First-principles data

[r2SCAN+rVV10 and r2SCAN] K₂S₃Ti [C2/c]: strongest infrared line wavenumber = 230 1/cm, integrated intensity of the strongest infrared absorption band = 1688 km/mol, sum of infrared (IR) band intensities = 2784 km/mol, frequency of the highest polar LO mode = 501 1/cm
[r2SCAN+rVV10 and r2SCAN] AgCaSb [P6₃mc]: strongest infrared line wavenumber = 173 1/cm, integrated intensity of the strongest infrared absorption band = 376 km/mol, sum of infrared (IR) band intensities = 584 km/mol, frequency of the highest polar LO mode = 199 1/cm
[r2SCAN+U and HSE06] Ba₃MnO₉Ta₂ [P3̄m1]: strongest infrared line wavenumber = 178 1/cm, integrated intensity of the strongest infrared absorption band = 5513 km/mol, sum of infrared (IR) band intensities = 16890 km/mol, frequency of the highest polar LO mode = 816 1/cm
[r2SCAN+U and HSE06] NiO₈V₃ [C2]: strongest infrared line wavenumber = 764 1/cm, integrated intensity of the strongest infrared absorption band = 4439 km/mol, sum of infrared (IR) band intensities = 16674 km/mol, frequency of the highest polar LO mode = 1014 1/cm
[r2SCAN+U and HSE06] NiO₁₃Te₆ [R3̄]: strongest infrared line wavenumber = 312 1/cm, integrated intensity of the strongest infrared absorption band = 3711 km/mol, sum of infrared (IR) band intensities = 19876 km/mol, frequency of the highest polar LO mode = 788 1/cm
[r²SCAN] SrSnWO6 [P-31c]: strongest infrared line wavenumber = 473 1/cm, integrated intensity of the strongest infrared absorption band = 3467 km/mol, sum of infrared (IR) band intensities = 8446 km/mol, frequency of the highest polar LO mode = 715 1/cm
[r2SCAN+U and HSE06] NiNbO4 [I41md]: strongest infrared line wavenumber = 390 1/cm, integrated intensity of the strongest infrared absorption band = 1898 km/mol, sum of infrared (IR) band intensities = 8234 km/mol, frequency of the highest polar LO mode = 793 1/cm
[r²SCAN] F₄H₃K [R3̄c]: strongest infrared line wavenumber = 2813 1/cm, integrated intensity of the strongest infrared absorption band = 7542 km/mol, sum of infrared (IR) band intensities = 8993 km/mol, frequency of the highest polar LO mode = 3011 1/cm
[r²SCAN] Al₂Cs₂O₉P₂ [P1̄]: strongest infrared line wavenumber = 1008 1/cm, integrated intensity of the strongest infrared absorption band = 1954 km/mol, sum of infrared (IR) band intensities = 8906 km/mol, frequency of the highest polar LO mode = 1239 1/cm
[r2SCAN+rVV10 and r2SCAN] F₆PtSn [C2/m]: strongest infrared line wavenumber = 536 1/cm, integrated intensity of the strongest infrared absorption band = 629 km/mol, sum of infrared (IR) band intensities = 1770 km/mol, frequency of the highest polar LO mode = 699 1/cm
[r2SCAN+rVV10 and HSE06] CsGdS₂ [R3̄m]: strongest infrared line wavenumber = 171 1/cm, integrated intensity of the strongest infrared absorption band = 1139 km/mol, sum of infrared (IR) band intensities = 1462 km/mol, frequency of the highest polar LO mode = 287 1/cm
[r2SCAN+U and HSE06] Ag₃FeO₈V₂ [C2/c]: strongest infrared line wavenumber = 780 1/cm, integrated intensity of the strongest infrared absorption band = 2875 km/mol, sum of infrared (IR) band intensities = 13859 km/mol, frequency of the highest polar LO mode = 913 1/cm
[r2SCAN+U and HSE06] LaCrRuO6 [P-1]: strongest infrared line wavenumber = 408 1/cm, integrated intensity of the strongest infrared absorption band = 2446 km/mol, sum of infrared (IR) band intensities = 11360 km/mol, frequency of the highest polar LO mode = 744 1/cm
[r2SCAN+U and HSE06] As₂BaMnO₈ [C2/m]: strongest infrared line wavenumber = 713 1/cm, integrated intensity of the strongest infrared absorption band = 2575 km/mol, sum of infrared (IR) band intensities = 9855 km/mol, frequency of the highest polar LO mode = 935 1/cm
[r²SCAN] Cu₂MgSe₄Si [Pmn2₁]: strongest infrared line wavenumber = 415 1/cm, integrated intensity of the strongest infrared absorption band = 335 km/mol, sum of infrared (IR) band intensities = 1706 km/mol, frequency of the highest polar LO mode = 433 1/cm
[PBEsol+U] CaCu₂O₃ [Pmmn]: strongest infrared line wavenumber = 376 1/cm, integrated intensity of the strongest infrared absorption band = 1425 km/mol, sum of infrared (IR) band intensities = 3332 km/mol, frequency of the highest polar LO mode = 647 1/cm